DFT results

We ran PBEsol on HSE06 geometries on a Cl atom occupying an O lattice site paired with a Zr atom occupying an Al lattice site in alpha-Al2O3 (charge 0, spin 1, about C1 symmetry, nucleus: Cl with 3 Al at 2.11 to 2.26 Å and 1 Zr at 2.35 Å, part of the defect, 2.35 Å from the atom with the most spin) (remark: the ground state is unsure) and found that its C_Q(³⁵Cl) is 16.0 MHz and its integrated spin magnetization in the atom's Voronoi volume is 0.146 electrons. We ran r2SCAN on HSE06 geometries on a Cl atom occupying a C lattice site paired with a N atom occupying a C lattice site in 4H-SiC (#186) (4H polytype, charge +1, spin 1/2, on the hexagonal site of C and the hexagonal site of C, about C1 symmetry, nucleus: Cl with 3 Si at 2.21 to 2.43 Å, part of the defect, 2.43 Å from the atom with the most spin) and found that its C_Q(³⁵Cl) is 21.6 MHz and its integrated spin magnetization in the atom's Voronoi volume is 0.019 electrons.